r²SCAN on HSE06 geometries predicts that Se on the As site adjacent to a Ga vacancy in ZB gallium arsenide (charge 0, spin 1, about Cs symmetry, nucleus: As with 4 Ga at 2.45 to 2.47 Å, 4.06 Å from the atom with the most spin, mean of 2 alike) (remark: the ground state is unsure; the isotropic part lacks core polarization; in a test radical the isotropic part was over 25% off the all-electron value) has a ⁷⁵As isotropic hyperfine coupling constant a_iso of 9.93 MHz and a b(⁷⁵As) (anisotropic hf term, A∥ = a + 2b) of 8.64 MHz.